Simulation summary

formula; space group; case; method; remark; result
ordered W0.5Mo0.5CuAl4; P312, No. 149; gallium incorporated on the aluminum sublattice (next to 6 Al, 3 Cu and 3 W), 1 in 24; GGA-PBEsol; -; N(E) within ~0.4 eV of E_F 0.569 states/eV per atom
chalcopyrite copper gallium diselenide; I-42d, No. 122; carbon incorporated on the gallium sublattice, 1 in 8; r²SCAN; -; "unit-cell parameter a 5.571 Å; cell parameter along the c axis 10.96 Å; ⟨d⟩ from the doped site to its 4 NNs 2.179 Å; relative change in mean atomic volume -2.530 %"
YHfIr2; P4/mmm; (110) surface, 4.5 Å film; vdW-DF2; -; surface formation energy 1.16 J m⁻²
Cd5S3Se2; Immm; -; r²SCAN; -; "unit-cell parameter a 3.918 Å; b 5.554 Å; cell parameter along the c axis 19.62 Å; ρ 6.349 g/cm³; average nearest-neighbor distance ⟨d_NN⟩ 2.739 Å; closest atom–atom distance 2.723 Å"
Sn3Ge4Si5; Pm, No. 6; neutral germanium antisite on the silicon site (site 3 of 5), 24-atom cell; revM06; -; "calculated largest gap near E_F 1.693 eV; calculated HOMO-LUMO energy gap ΔE_HL 1.693 eV"
Ba8AuIn2 (0 0 1) surface; C2/m, No. 12; 22.7 Å film; r²SCAN; -; surface formation energy 0.46 J m⁻²
Co3AgCu2 (11-20) surface; P3m1, No. 156; 5.1 Å film; r²SCAN; -; electron work function 4.33 eV
Pd2Au2AgCu2; C2/m, No. 12; -; r²SCAN; -; "unit-cell parameter a 8.872 Å; b 4.001 Å; cell parameter along the c axis 5.955 Å; ρ 13.28 g/cm³; average nearest-neighbor distance ⟨d_NN⟩ 2.661 Å; angle between the a and c axes of the conventional cell 95.28 degrees"
ZnSb2; P21/c, No. 14; -; r²SCAN; -; average volume per atom 31.0 Å³/atom
IrAuSn4 (1 0 1) surface; P4/mmm, No. 123; 15.0 Å film; HISS; -; N(E) within ~0.2 eV of E_F 0.316 states/eV per atom
ZrTa2Pt2Se10; P3m1, No. 156; bismuth incorporated on the platinum sublattice (site 2 of 2), 1 in 6; HSE06+D3(BJ); doubtful: it includes the strain energy of another functional's geometry; substitution energy 1.68 eV
NbSe2IBr; P-1; sheet, 4 layers; rVV10; -; electron effective mass 0.90 m_e